WMoU2B8 [Amm2]; r2SCAN (remark: doubtful); enthalpy of formation: -0.6 eV/atom
MnCrSb2O8 [Cmmm], neutral interstitial He (He_i), supercell size: 24 atoms, reference: pure elements; PBEsol (remark: not the ground state); E_form: 1.7 eV
ordered Ge0.75Si0.25 [Pmc21], neutral Si-site vacancy (V_Si), calculated in a cell of 32 atoms; r2SCAN; average outward breathing displacement of the defect's nearest neighbours: -0.268 Å; maximum atomic displacement in the host lattice: 0.334 Å
Zn3CdSe2Te2 [Amm2]; PBEsol; calculated largest eigenvalue gap in the neighborhood of the Fermi level: 0.580 eV; calculated E_gap (HOMO-LUMO): 0.580 eV
Nb2ZrCN2 [P-3m1], (10-10) slab, 8.2 Å thin film; PBEsol; calculated E_g: 0.0 eV
orthorhombic barium vanadium sulfide, (010) slab, 11.4 Å thin film; r2SCAN (remark: doubtful: this method may have relaxed the cell to another structure than the given one); calculated E_g: 0.7 eV
AlNiCoFe [F-43m], Mn incorporated on the Co sublattice (Mn_Co), sublattice concentration 1/8; LDA; D(E) averaged from about 0.4 eV below to about 0.4 eV above E_F: 1.048 states/eV per atom; spin polarization around the Fermi energy: -50.24 %; maximum spin magnetic moment on a single atom: 2.567 Bohr magnetons
AgSbSe3 [C2/m]; HSE12s; D(E) averaged from about 0.2 eV below to about 0.2 eV above E_F: 0.467 states/eV per atom